r²SCAN run on aluminum antimonate (AlSbO4) in I41md, No. 109 finished: refractive index for light polarized perpendicular to the c axis = 1.900, refractive index for polarisation parallel to the c-axis = 1.960
r²SCAN run on Ge3Si13 in P1, No. 1 finished: n for E ∥ (θ = 76° from z, φ = 164° from x) = 3.498, n for E ∥ (θ = 39° from z, φ = 55° from x) = 3.499, n for E ∥ (θ = 55° from z, φ = −95° from x) = 3.499
r²SCAN run on Ga3AlN4 in Cm, No. 8 finished: n for E ∥ (θ = 62° from z, φ = 0° from x) = 2.277
r²SCAN run on wurtzite beryllium selenide in P63mc, No. 186 finished: refractive index for light polarized perpendicular to the c axis = 2.351, refractive index for polarisation parallel to the c-axis = 2.378
r²SCAN run on HfTi2Pd4Sb4 in I-42m, No. 121 finished: refractive index for light polarized perpendicular to the c axis = 4.399, refractive index for polarisation parallel to the c-axis = 4.385
r²SCAN run on beryllium sulfide (BeS) in P63mc, No. 186 finished: refractive index for light polarized perpendicular to the c axis = 2.224, refractive index for polarisation parallel to the c-axis = 2.229